Computed values

Task: estimate the HSE06 ΔSCF on r2SCAN+rVV10 geometries result for a surface Al atom (bonded to 3 O, and to F of the adsorbate; 0.2 Å above the adsorbate-free surface's top heavy atom) beside intact adsorbed SF6 on clean α-Al2O3(0001) (coverage 0.73 × 10¹⁴ cm⁻²) (remark: its lab check passed, but had no case like this; its calibration, in a metal, may not carry over).
Answer: BE(Al 2p3/2) relative to E_vac of the surface prior to adsorption (single-line experimental calibration) 79.01 eV